cubic Fe13Sn3 (110) (No. 221) by r2SCAN meta-GGA -> γ_surf 1.72 J m-2
Pd2PtCuHg2 (P4mm), (110) surface by r2SCAN meta-GGA -> vacuum work function 4.75 eV